DFT results

Crystal	Functional	Remark	Result
loellingite FeAs₂(101) with a hexagonal WN(101̄0) overlayer	r2SCAN+rVV10	this method failed a lab check: work of separation	work per unit area to separate the interface into two free surfaces 2.28 J m-2
a-HfO₂/crystalline Zr₃NbN₄ interface, interfacial oxygen 4.5 nm⁻²	r2SCAN with HSE06 band edges	a learned potential made the glass; doubtful	p-type SBH 3.503 eV
Fm-3m Co2FeGa(111) on P-3m1 SrMg2Sb2(0001)	r2SCAN+rVV10 with HSE06 band edges	this method failed a lab check: a barrier's change between two metals on one substrate	n-type SBH 0.44 eV; p-type SBH 0.86 eV
cubic PbSe(100) with a hexagonal Tb(0001) overlayer	r2SCAN+rVV10	-	minimum atom–atom distance between film and substrate 2.85 angstrom; potential step due to the interface dipole -1.01 eV